Relaxed structures from a DFT study of InMe3 adsorbed on bare GaP(110)

They can include metastable forms and reference structures, such as a clean host or a free molecule. Learned potentials proposed many of the starting structures, and made any amorphous part.

A slab (C3Ga30H9InP30), relaxed in r2SCAN+rVV10 with the first 24 atoms held:
73
Lattice="11.5331 0 0 0 10.8735 0 0 0 29" pbc="T T F"
P 1.923 1.507 5
P 5.767 1.509 5
P 9.61 1.507 5
P 1.922 6.945 5.001
P 5.767 6.945 5
P 9.611 6.945 5.001
Ga 0 0.376 5.609
Ga 3.845 0.375 5.609
Ga 7.688 0.375 5.609
Ga 0 5.812 5.609
Ga 3.845 5.813 5.609
Ga 7.689 5.813 5.609
Ga 1.923 2.694 7.054
Ga 5.767 2.695 7.055
Ga 9.611 2.694 7.054
P 0 4.058 7.123
P 3.844 4.06 7.124
P 7.689 4.06 7.124
Ga 1.922 8.131 7.055
Ga 5.767 8.131 7.055
Ga 9.611 8.131 7.055
P 0 9.496 7.125
P 3.844 9.496 7.125
P 7.689 9.496 7.125
P 1.93 1.366 9.039
P 5.765 1.368 9.035
P 9.608 1.372 9.038
Ga 3.845 5.447 9.041
Ga 7.679 5.445 9.037
Ga 0.008 5.45 9.031
P 9.609 6.818 9.047
Ga 0 0 9.054
P 1.924 6.831 9.053
P 5.764 6.828 9.053
Ga 3.851 10.859 9.059
Ga 7.686 10.863 9.071
P 3.856 4.048 10.937
P 7.679 4.016 10.921
P 11.531 4.014 10.903
Ga 5.762 2.641 11.041
Ga 9.597 2.644 11.048
Ga 1.939 2.681 11.018
Ga 1.924 8.155 11.038
Ga 5.805 8.162 11.033
Ga 9.58 8.221 10.963
P 0.004 9.525 11.008
P 3.855 9.506 11.013
P 7.678 9.576 11.029
Ga 0.119 5.707 12.426
Ga 3.865 0.419 12.525
Ga 11.508 0.431 12.537
Ga 7.579 5.703 12.462
Ga 3.854 5.768 12.468
P 9.622 6.762 12.897
Ga 7.667 0.141 12.959
P 1.925 1.542 13.088
P 5.769 1.548 13.096
P 9.586 1.544 13.089
P 1.941 6.916 13.099
P 5.755 6.925 13.103
H 7.894 8.791 14.148
H 0.417 9.309 14.236
C 7.723 9.796 14.556
H 6.795 9.743 15.126
In 9.806 7.969 15.199
C 11.379 9.44 15.158
H 8.519 10.156 15.215
H 10.949 10.442 15.213
H 0.532 9.306 15.994
H 7.709 6.654 16.262
C 8.72 6.809 16.64
H 9.202 5.84 16.769
H 8.674 7.318 17.601

A slab (C3Ga30H9InP30), relaxed in r2SCAN+rVV10 with the first 24 atoms held:
73
Lattice="11.5331 0 0 0 10.8735 0 0 0 29" pbc="T T F"
P 1.923 1.507 5
P 5.767 1.509 5
P 9.61 1.507 5
P 1.922 6.945 5.001
P 5.767 6.945 5
P 9.611 6.945 5.001
Ga 0 0.376 5.609
Ga 3.845 0.375 5.609
Ga 7.688 0.375 5.609
Ga 0 5.812 5.609
Ga 3.845 5.813 5.609
Ga 7.689 5.813 5.609
Ga 1.923 2.694 7.054
Ga 5.767 2.695 7.055
Ga 9.611 2.694 7.054
P 0 4.058 7.123
P 3.844 4.06 7.124
P 7.689 4.06 7.124
Ga 1.922 8.131 7.055
Ga 5.767 8.131 7.055
Ga 9.611 8.131 7.055
P 0 9.496 7.125
P 3.844 9.496 7.125
P 7.689 9.496 7.125
Ga 0 0.011 9.041
Ga 3.837 0.015 9.033
Ga 7.699 0.009 9.038
P 5.769 1.382 9.047
P 1.914 6.802 9.039
P 5.77 6.808 9.038
P 9.613 6.804 9.035
P 1.92 1.395 9.053
P 9.613 1.392 9.053
Ga 3.845 5.437 9.054
Ga 7.692 5.426 9.071
Ga 11.527 5.421 9.057
P 3.846 9.451 10.905
P 7.699 9.453 10.921
P 11.522 9.485 10.937
Ga 1.921 2.718 11.038
Ga 9.573 2.725 11.032
Ga 5.798 2.784 10.964
P 3.841 4.088 11.008
P 7.699 4.14 11.029
P 11.523 4.069 11.012
Ga 1.906 8.117 11.018
Ga 5.781 8.081 11.048
Ga 9.616 8.078 11.04
Ga 3.726 0.271 12.427
Ga 7.799 0.266 12.462
Ga 11.523 0.332 12.468
Ga 3.87 5.867 12.537
Ga 11.513 5.855 12.524
P 5.756 1.327 12.898
Ga 7.711 5.578 12.958
P 1.904 1.479 13.099
P 9.623 1.489 13.102
P 1.92 6.978 13.088
P 5.792 6.981 13.09
P 9.609 6.985 13.096
H 7.482 3.354 14.147
H 3.428 3.873 14.249
C 7.657 4.358 14.555
H 8.587 4.303 15.122
In 5.575 2.53 15.203
C 4.002 4.002 15.168
H 6.864 4.719 15.217
H 4.432 5.004 15.223
H 3.319 3.867 16.007
H 7.681 1.228 16.259
C 6.667 1.363 16.634
H 6.196 0.387 16.745
H 6.702 1.859 17.603

A slab (C3Ga30H9InP30), relaxed in r2SCAN+rVV10 with the first 24 atoms held:
73
Lattice="11.5331 0 0 0 10.8735 0 0 0 29" pbc="T T F"
P 1.923 1.507 5
P 5.767 1.509 5
P 9.61 1.507 5
P 1.922 6.945 5.001
P 5.767 6.945 5
P 9.611 6.945 5.001
Ga 0 0.376 5.609
Ga 3.845 0.375 5.609
Ga 7.688 0.375 5.609
Ga 0 5.812 5.609
Ga 3.845 5.813 5.609
Ga 7.689 5.813 5.609
Ga 1.923 2.694 7.054
Ga 5.767 2.695 7.055
Ga 9.611 2.694 7.054
P 0 4.058 7.123
P 3.844 4.06 7.124
P 7.689 4.06 7.124
Ga 1.922 8.131 7.055
Ga 5.767 8.131 7.055
Ga 9.611 8.131 7.055
P 0 9.496 7.125
P 3.844 9.496 7.125
P 7.689 9.496 7.125
P 1.92 1.367 9.037
P 5.764 1.371 9.035
P 9.618 1.363 9.038
Ga 0.001 5.447 9.04
Ga 3.834 5.447 9.037
Ga 7.699 5.457 9.028
P 1.92 6.83 9.053
P 5.764 6.821 9.053
P 9.615 6.835 9.053
Ga 0.006 10.858 9.058
Ga 3.841 10.862 9.068
Ga 7.687 10.87 9.057
P 0.013 4.045 10.937
P 3.833 4.015 10.917
P 7.696 4.023 10.897
Ga 1.917 2.639 11.044
Ga 5.763 2.661 11.031
Ga 9.627 2.68 11.015
Ga 1.96 8.162 11.034
Ga 5.735 8.213 10.982
Ga 9.611 8.153 11.044
P 0.009 9.505 11.011
P 7.688 9.525 11.02
P 3.834 9.577 11.024
Ga 7.805 5.707 12.432
Ga 0.01 0.412 12.525
Ga 7.653 0.449 12.529
Ga 3.749 5.701 12.461
Ga 0.009 5.767 12.466
Ga 3.818 0.187 12.919
P 5.781 6.756 12.923
P 1.908 1.549 13.11
P 9.608 1.543 13.09
P 5.744 1.582 13.081
P 1.915 6.916 13.094
P 9.633 6.913 13.1
H 5.136 9.511 14.065
H 3.437 8.963 14.465
H 8.083 9.177 14.512
C 4.148 9.789 14.451
In 5.857 7.849 15.315
H 4.223 10.312 15.403
C 7.58 9.134 15.479
H 7.25 10.13 15.775
H 3.544 6.701 16.1
H 8.294 8.759 16.212
H 4.896 5.667 16.604
C 4.536 6.695 16.551
H 4.481 7.108 17.557

A slab (C3Ga30H9InP30), relaxed in r2SCAN+rVV10 with the first 24 atoms held:
73
Lattice="11.5331 0 0 0 10.8735 0 0 0 29" pbc="T T F"
P 1.923 1.507 5
P 5.767 1.509 5
P 9.61 1.507 5
P 1.922 6.945 5.001
P 5.767 6.945 5
P 9.611 6.945 5.001
Ga 0 0.376 5.609
Ga 3.845 0.375 5.609
Ga 7.688 0.375 5.609
Ga 0 5.812 5.609
Ga 3.845 5.813 5.609
Ga 7.689 5.813 5.609
Ga 1.923 2.694 7.054
Ga 5.767 2.695 7.055
Ga 9.611 2.694 7.054
P 0 4.058 7.123
P 3.844 4.06 7.124
P 7.689 4.06 7.124
Ga 1.922 8.131 7.055
Ga 5.767 8.131 7.055
Ga 9.611 8.131 7.055
P 0 9.496 7.125
P 3.844 9.496 7.125
P 7.689 9.496 7.125
Ga 0 0.01 9.042
Ga 3.833 0.01 9.037
Ga 7.699 0.021 9.029
P 1.918 6.802 9.036
P 5.763 6.807 9.035
P 9.617 6.8 9.039
P 1.919 1.393 9.052
P 5.764 1.384 9.053
P 9.615 1.398 9.053
Ga 0.004 5.42 9.057
Ga 3.841 5.425 9.068
Ga 7.686 5.433 9.057
P 3.83 9.447 10.914
P 0.012 9.48 10.939
P 7.695 9.461 10.898
Ga 1.958 2.725 11.033
Ga 9.609 2.716 11.044
Ga 5.733 2.779 10.982
P 0.007 4.067 11.01
P 3.833 4.14 11.024
P 7.687 4.088 11.02
Ga 1.916 8.071 11.045
Ga 5.763 8.098 11.03
Ga 9.626 8.117 11.015
Ga 7.799 0.273 12.434
Ga 0.001 0.33 12.466
Ga 3.742 0.26 12.454
Ga 0.012 5.847 12.525
Ga 7.654 5.887 12.526
P 5.771 1.318 12.918
Ga 3.825 5.616 12.922
P 1.911 1.477 13.091
P 9.626 1.48 13.101
P 1.913 6.98 13.11
P 5.745 7.019 13.08
P 9.609 6.979 13.091
H 5.189 4.162 14.18
H 3.497 3.482 14.401
C 4.147 4.355 14.463
H 8.007 3.762 14.587
In 5.804 2.361 15.327
H 4.094 4.853 15.431
C 7.554 3.596 15.566
H 3.453 1.228 16.014
H 7.262 4.55 16.006
H 8.299 3.118 16.202
C 4.425 1.216 16.506
H 4.775 0.185 16.575
H 4.33 1.629 17.509

A slab (C3Ga30H9InP30), relaxed in r2SCAN+rVV10 with the first 24 atoms held:
73
Lattice="11.5331 0 0 0 10.8735 0 0 0 29" pbc="T T F"
P 1.923 1.507 5
P 5.767 1.509 5
P 9.61 1.507 5
P 1.922 6.945 5.001
P 5.767 6.945 5
P 9.611 6.945 5.001
Ga 0 0.376 5.609
Ga 3.845 0.375 5.609
Ga 7.688 0.375 5.609
Ga 0 5.812 5.609
Ga 3.845 5.813 5.609
Ga 7.689 5.813 5.609
Ga 1.923 2.694 7.054
Ga 5.767 2.695 7.055
Ga 9.611 2.694 7.054
P 0 4.058 7.123
P 3.844 4.06 7.124
P 7.689 4.06 7.124
Ga 1.922 8.131 7.055
Ga 5.767 8.131 7.055
Ga 9.611 8.131 7.055
P 0 9.496 7.125
P 3.844 9.496 7.125
P 7.689 9.496 7.125
Ga 0 0.01 9.042
Ga 3.833 0.01 9.037
Ga 7.699 0.021 9.029
P 1.919 6.802 9.037
P 5.764 6.807 9.035
P 9.617 6.8 9.039
P 1.919 1.393 9.053
P 5.764 1.385 9.053
P 9.615 1.399 9.053
Ga 0.005 5.42 9.057
Ga 3.841 5.425 9.068
Ga 7.686 5.433 9.057
P 3.831 9.449 10.915
P 0.012 9.481 10.938
P 7.695 9.461 10.897
Ga 1.959 2.725 11.034
Ga 9.609 2.717 11.044
Ga 5.733 2.778 10.983
P 0.008 4.068 11.01
P 3.833 4.14 11.024
P 7.687 4.088 11.02
Ga 1.916 8.073 11.044
Ga 5.763 8.099 11.03
Ga 9.626 8.117 11.015
Ga 7.8 0.272 12.434
Ga 0.004 0.33 12.466
Ga 3.744 0.262 12.457
Ga 0.01 5.848 12.525
Ga 7.653 5.887 12.527
P 5.774 1.319 12.921
Ga 3.822 5.62 12.919
P 1.912 1.478 13.093
P 9.628 1.479 13.101
P 1.91 6.983 13.109
P 5.744 7.02 13.079
P 9.608 6.98 13.091
H 5.177 4.142 14.141
H 3.483 3.495 14.417
H 8.024 3.776 14.524
C 4.149 4.357 14.457
In 5.833 2.389 15.319
H 4.133 4.863 15.422
C 7.571 3.65 15.509
H 7.267 4.619 15.906
H 3.508 1.23 16.047
H 8.32 3.21 16.167
C 4.48 1.257 16.539
H 4.852 0.238 16.647
H 4.376 1.706 17.525

A slab (C3Ga30H9InP30), relaxed in r2SCAN+rVV10 with the first 24 atoms held:
73
Lattice="11.5331 0 0 0 10.8735 0 0 0 29" pbc="T T F"
P 1.923 1.507 5
P 5.767 1.509 5
P 9.61 1.507 5
P 1.922 6.945 5.001
P 5.767 6.945 5
P 9.611 6.945 5.001
Ga 0 0.376 5.609
Ga 3.845 0.375 5.609
Ga 7.688 0.375 5.609
Ga 0 5.812 5.609
Ga 3.845 5.813 5.609
Ga 7.689 5.813 5.609
Ga 1.923 2.694 7.054
Ga 5.767 2.695 7.055
Ga 9.611 2.694 7.054
P 0 4.058 7.123
P 3.844 4.06 7.124
P 7.689 4.06 7.124
Ga 1.922 8.131 7.055
Ga 5.767 8.131 7.055
Ga 9.611 8.131 7.055
P 0 9.496 7.125
P 3.844 9.496 7.125
P 7.689 9.496 7.125
Ga 3.855 0.009 9.037
Ga 7.689 0.011 9.041
Ga 11.526 0.015 9.032
P 1.925 1.382 9.047
P 1.926 6.808 9.038
P 5.769 6.804 9.035
P 9.604 6.802 9.039
P 5.769 1.392 9.053
P 9.609 1.395 9.053
Ga 0.001 5.436 9.053
Ga 3.848 5.426 9.071
Ga 7.683 5.421 9.058
P 0.003 9.451 10.904
P 3.855 9.453 10.92
P 7.678 9.484 10.937
Ga 5.729 2.725 11.033
Ga 9.61 2.718 11.038
Ga 1.954 2.784 10.963
P 3.856 4.14 11.029
P 7.679 4.069 11.012
P 11.53 4.088 11.007
Ga 1.937 8.081 11.048
Ga 5.773 8.078 11.04
Ga 9.596 8.117 11.018
Ga 11.416 0.271 12.427
Ga 3.956 0.266 12.461
Ga 7.68 0.331 12.468
Ga 0.027 5.867 12.537
Ga 7.67 5.856 12.525
P 1.913 1.326 12.897
Ga 3.868 5.578 12.958
P 5.78 1.488 13.102
P 9.594 1.479 13.099
P 1.948 6.981 13.09
P 5.766 6.985 13.096
P 9.61 6.978 13.088
H 3.642 3.354 14.146
H 11.12 3.866 14.248
C 3.815 4.359 14.555
H 4.744 4.305 15.123
In 1.737 2.529 15.202
C 0.163 4 15.166
H 3.021 4.718 15.216
H 0.594 5.001 15.216
H 11.015 3.868 16.007
H 3.839 1.202 16.237
C 2.835 1.362 16.628
H 2.349 0.395 16.763
H 2.896 1.87 17.589

A slab (C3Ga30H9InP30), relaxed in r2SCAN+rVV10 with the first 24 atoms held:
73
Lattice="11.5331 0 0 0 10.8735 0 0 0 29" pbc="T T F"
P 1.923 1.507 5
P 5.767 1.509 5
P 9.61 1.507 5
P 1.922 6.945 5.001
P 5.767 6.945 5
P 9.611 6.945 5.001
Ga 0 0.376 5.609
Ga 3.845 0.375 5.609
Ga 7.688 0.375 5.609
Ga 0 5.812 5.609
Ga 3.845 5.813 5.609
Ga 7.689 5.813 5.609
Ga 1.923 2.694 7.054
Ga 5.767 2.695 7.055
Ga 9.611 2.694 7.054
P 0 4.058 7.123
P 3.844 4.06 7.124
P 7.689 4.06 7.124
Ga 1.922 8.131 7.055
Ga 5.767 8.131 7.055
Ga 9.611 8.131 7.055
P 0 9.496 7.125
P 3.844 9.496 7.125
P 7.689 9.496 7.125
Ga 0.007 0.011 9.021
P 1.929 1.38 9.046
P 5.761 1.384 9.045
P 9.61 1.377 9.046
Ga 3.858 5.428 9.05
Ga 7.676 5.431 9.048
Ga 0.001 5.453 9.04
P 1.941 6.806 9.036
P 9.593 6.808 9.032
Ga 7.676 0.007 9.051
P 5.766 6.829 9.058
Ga 3.852 10.862 9.086
P 0.013 9.384 10.851
Ga 1.912 2.715 11.013
Ga 9.627 2.732 10.998
P 3.853 4.045 10.979
P 7.677 4.045 10.969
P 0.004 4.089 10.969
Ga 2.009 8.126 11.011
Ga 9.569 8.12 11.008
Ga 5.728 8.171 11.043
P 7.678 9.527 10.991
P 3.846 9.582 11.047
Ga 5.76 2.647 11.062
Ga 0.012 0.221 12.321
Ga -0.001 5.844 12.491
Ga 3.853 5.809 12.482
Ga 7.687 5.81 12.466
Ga 7.611 0.38 12.561
P 1.874 1.399 12.969
P 9.685 1.411 12.994
Ga 3.905 0.022 13.064
P 5.742 1.546 13.13
P 5.775 6.939 13.083
P 1.935 6.956 13.074
P 9.596 6.971 13.075
H 10.656 4.618 14.689
C 3.806 9.875 14.743
H 4.642 9.178 14.816
H 2.875 9.311 14.808
In 0.142 2.113 14.884
H 0.902 4.735 14.884
C 11.527 4.234 15.224
H 11.436 10.345 15.524
H 3.859 10.583 15.573
C 0.05 0.36 16.139
H 11.388 4.454 16.283
H 0.987 0.25 16.684
H 10.759 0.438 16.848

The free adsorbate (C3H9In), relaxed in r2SCAN+rVV10:
13
C3H9In
In 0.016 -0.017 0.003
C -1.319 1.327 -1.057
H -2.159 0.786 -1.493
H -0.796 1.871 -1.843
H -1.723 2.059 -0.353
C 2.142 0.406 0.044
H 2.318 1.439 0.35
H 2.556 0.288 -0.96
H 2.678 -0.259 0.72
C -0.808 -1.75 1.013
H -1.463 -1.426 1.824
H -1.413 -2.337 0.32
H -0.029 -2.387 1.43
